Simulation summary

| crystal | symmetry | theory | plasma frequency [eV] | rms Fermi velocity [×10⁵ m/s] | resistivity times mean free path [×10⁻¹⁶ Ω m²] | lowest plasma frequency [eV] | highest plasma frequency [eV] | resistivity times mean free path along best axis [×10⁻¹⁶ Ω m²] |
|---|---|---|---|---|---|---|---|---|
| La4ZnIn3 | No. 123 | r2SCAN | 3.08 | 4.07 | 26.6 | 3.06 | 3.09 | 26.1 |